DFT results

alpha-PtO2 (space group P-3m1), freestanding sheet, 2L | DFT-r2SCAN | mean electron effective mass 1.08 m_e
Na1 O2 Sb1 (space group C2/c) | PBEsol+D3 | mean electron effective mass 0.47 m_e
Au2 Li1 Na1 O8 Sc4 (space group P-1) | DFT-PBE | mean electron effective mass 0.86 m_e
ordered SnSe1.25S0.75 (space group Cm) | vdW-DF2 | mean electron effective mass 0.45 m_e